AM05 gives CaCu₂As₂ (P3̄m1) (remark: doubtful: it includes the strain energy of another functional's geometry) a formation energy of -0.4 eV per atom.